According to r2SCAN, a HfSiO₄/Si(001) stack (interface 1, the upper (001) face of Si against HfSiO4) (remark: one small model of the interface; the same calculation in HSE06 missed its lab check) has a valence band offset (VBM of Si less that of amorphous HfSiO4) of 2.21 eV and a conduction band offset (CBM of amorphous HfSiO4 less that of Si) of 1.78 eV.
According to r2SCAN, interstitial Au in β-Ga2O3 (space group C2/m) has a Bader charge of the Au atom (defect charge +3) of 1.07 e and a Bader charge of the Au atom (defect charge +1) of 0.32 e.
At the a collision-limit estimate on r2SCAN-D4//PBE0-D3(BJ) with Lindemann falloff level, the gas-phase reaction SiCl(CH3)3 → SiCl(CH2)(CH3)2 + H (remark: not checked against measurements) shows a log10 of an upper bound on the rate constant in s⁻¹ (300 °C, in 100 Pa of N2) of -19.5.
At the transition-state theory on optB88-vdW//r2SCAN+rVV10 level, the reaction Ru(tmm)(CO)3 → Ru(tmm)(CO)2* + CO* (Ru(tmm)(CO)3 = tricarbonyl(trimethylenemethane)ruthenium) at a full inhibitor layer of ethanethiol (bound by EtSH → C2H5S* + ½ H2; 5.0 per nm²), less one molecule per cell, on pristine (100) surface of TiN (1.78 nm² cell, gas at 10 Pa) (remark: not checked against measurements; a higher saddle may lie on the way; from a constrained structure, not a true saddle; with estimated vibrations) shows a log10 of the rate constant of the reaction from the adsorbed state in s⁻¹ (250 °C) of -9.5.
According to transition-state theory on HSE06-D3(BJ)//r2SCAN+rVV10 with a ωB97M-V cluster correction, the reaction Si2H6(g) → SiH3* + SiH3* (dissociative adsorption) at the two atoms of one dimer (bare Si and bare Si) on otherwise Cl-covered Si(001)-2×1 (2.36 nm² cell) (remark: r2SCAN+rVV10 missed its lab check on barriers) has a log10 of the rate constant of crossing the barrier in s⁻¹ (from the adsorbed state, 800 °C) of 9.9 and a log10 of the rate constant of crossing the barrier in s⁻¹ (from the adsorbed state, 1000 °C) of 10.2.
At the HSE06 level, Si on Zr's site in monoclinic ZrO2 (space group P21/c) (in its lowest form at each charge) (remark: the supercell may bias an open shell's anisotropy; not checked against measurements) shows a change in formation energy at a hydrostatic volume change of -1.5% (charge +1, Fermi level at the valence band top) of 123 meV, a change in formation energy at a hydrostatic volume change of +1.5% (charge +1, Fermi level at the valence band top) of -112 meV, a change in formation energy at +2% biaxial strain in the (001) plane (charge +1, Fermi level at the valence band top) of 281 meV, a change in formation energy at -1% strain under uniaxial stress along [100] (charge +1, Fermi level at the valence band top) of 36 meV and a change in formation energy at +1% strain under uniaxial stress along [100] (charge +1, Fermi level at the valence band top) of -38 meV.
According to HSE06, a substitutional fluorine impurity (F_O) in low-density (4.75 g cm⁻³) amorphous InGaZnO₄ (at an O site originally bonded to Zn at 1.95 Å, Zn at 2.00 Å, Zn at 2.05 Å, In at 2.06 Å) (remark: a learned potential made the glass; not checked against measurements; one site in one model) has a transition level below conduction band (+1/-1) of -0.89 eV.
At the r2SCAN level, the fcc Rh Σ3(111)[11̄0] symmetric tilt GB (coherent twin) with Al solute (substituting for Rh, 5.33 solute atoms per nm²) shows a shortest Al-Rh distance of 2.66 Å, a Bader charge of the Al solute of 2.11 e and an expansion normal to the boundary, relative to the clean one of -0.01 Å.
According to HSE06, free-standing Janus MoSSe ML (2H) containing S at one Mo site (remark: such sites, shapes and spins missed their lab check) has a net spin moment (charge +1) of 1 μB, a net spin moment (charge 0) of 0.0 μB, a net spin moment (charge -1) of 1 μB and a net spin moment (charge -2) of 0.0 μB.
According to PBEsol on HSE06 geometries, C at the Si position neighboring C at the Si position in quartz (SiO₂) (space group #154) (charge +1, spin 1/2, about C1 symmetry, nucleus: C with 3 O at 1.20 to 1.34 Å, part of the defect, 2.62 Å from the atom with the most spin) has an isotropic ¹³C hyperfine coupling a of -0.92 MHz, an axial ¹³C hyperfine coupling b (A∥ = a + 2b) of 0.74 MHz and a net spin on the atom (in its Voronoi cell) of -0.001 electrons.
According to RPBE ΔSCF on r2SCAN+rVV10 geometries, an Al atom (bonded to 2 H and N, and to O of the surface) of intact adsorbed AlH3(NMe3) on (2×2)-O_hcp/Ru(0001) at θ_O = 0.25 (coverage 0.99 per nm²) (remark: not checked against measurements; at best metastable, as a reacted form is lower) has a core-level Al 2p3/2 binding-energy shift (relative to Al bonded to 3 H and N in gaseous AlH3(NMe3), after adding the adsorbate-free surface's work function) of -0.46 eV.
According to one-shot HSE06 on r2SCAN+rVV10 orbitals and geometries, a free-standing (001) slab of polar orthorhombic (Pca21) Hf₀.₅Zr₀.₅O₂ with 6 cation layers (polar axis c, Hf and Zr in alternate planes, with 1 × (O replaced by N on the positive face and H⁺ added on the negative face) per 26 Å² cell) (remark: not checked against measurements; rough, as the bare film leaves this phase) has an energy change from the bare film (per pair of charges put on the faces, taking up NH3 and giving off H2O, negative if favorable) of 2.746 eV.